Calculated properties

crystal  symmetry  case  theory  remark  smallest-magnitude principal value of the ⁶³Cu hyperfine tensor [MHz]  intermediate-magnitude principal value of the ⁶³Cu hyperfine tensor [MHz]  ⁶³Cu principal hyperfine coupling constant (largest in magnitude) [MHz]  A_iso^core(⁶³Cu) [MHz]
diamond cubic Si  Fd-3m  Cu_i defect, charge 0, spin 1/2, about Td symmetry, nucleus: Cu with 10 Si at 2.42 to 2.76 Å, part of the defect and with the most spin  HSE06  transition-metal guests' couplings missed their lab check; probably depends on the cell's size  1445  1445  1445  9.73
monoclinic HfO2  P21/c  Sn on Hf's site next to interstitial Cu, charge +2, spin 1/2, about C1 symmetry, nucleus: Cu with 4 O at 1.90 to 1.93 Å, 1 Sn at 2.53 Å and 1 Hf at 2.56 Å, part of the defect and with the most spin  HSE06  transition-metal guests' couplings missed their lab check; much of the isotropic part may be the PAW potential's error; the orbital term is left out, and may be large  -103  -114  -890  -195
cubic boron nitride  -  copper substitutional on boron, charge +1, spin 3/2, about Td symmetry, nucleus: Cu with 4 N at 1.80 Å, part of the defect and with the most spin  HSE06  transition-metal guests' couplings missed their lab check; much of the isotropic part may be the PAW potential's error; the orbital term is left out, and may be large  -238  -238  -238  -60.5